Calculated properties

formula	symmetry	system	functional	remark	result
CuAlSTe	I212121, No. 24	substitutional Sn impurity at the Al site (SnAl), 1 in 8	HSE	doubtful: it includes the strain energy of another functional's geometry	substitution energy 2.37 eV
Co2AgCu2	R3m	Al substituting for Cu (next to 6 Co and 6 Cu), 1 in 14	r²SCAN	-	density of states within about 0.4 eV of the Fermi energy 0.551 states/eV per atom; spin polarization ratio near the Fermi energy -50.08 %; largest single-site spin moment (m_max) 2.010 Bohr magnetons